DFT results

Q: What does r2SCAN+rVV10 give for a free-standing (110) film of 8 cation layers cut from polar orthorhombic (Pca21) HfO2 (polar axis c, with 1 × (O replaced by 2 F) on each face per 36 Å² cell) (remark: not checked against measurements)?
A: The mean interplanar spacing of cation planes 1 and 2 over both film surfaces, indexed from each surface inwards is 1.466 Å, the mean interplanar spacing of cation planes 2 and 3 over both film surfaces, indexed from each surface inwards is 2.108 Å, the mean interplanar spacing of cation planes 3 and 4 over both film surfaces, indexed from each surface inwards is 1.547 Å and the mean interplanar spacing of cation planes 4 and 5 over both film surfaces, indexed from each surface inwards is 2.064 Å.

Q: What does r2SCAN+rVV10 give for a Pca2_1 Hf₀.₅Zr₀.₅O₂ (011) slab in vacuum (12 cation layers) (polar axis c, Hf and Zr in alternate planes, 1×2 cell, with 1 × (O²⁻ added on the positive face and O²⁻ taken off on the negative face) per 75 Å² cell) (remark: not checked against measurements)?
A: The distance between cation planes 1 and 2, counting from the positively polarised side is 1.483 Å, the distance between cation planes 2 and 3, counting from the positively polarised side is 1.881 Å, the distance between cation planes 3 and 4, counting from the positively polarised side is 1.737 Å, the distance between cation planes 4 and 5, counting from the positively polarised side is 1.805 Å, the distance between cation planes 5 and 6, counting from the positively polarised side is 1.764 Å and the distance between cation planes 6 and 7, counting from the positively polarised side is 1.801 Å.

Task: estimate the r2SCAN+rVV10 result for an m-ZrO₂ (001) slab in vacuum (P21/c, 6 cation layers) (at +1.5% biaxial strain, bare) (remark: not checked against measurements).
Answer: mean interplanar spacing of cation planes 1 and 2 over both film surfaces, indexed from each surface inwards 2.631 Å, mean interplanar spacing of cation planes 2 and 3 over both film surfaces, indexed from each surface inwards 2.616 Å and mean interplanar spacing of cation planes 3 and 4 over both film surfaces, indexed from each surface inwards 2.610 Å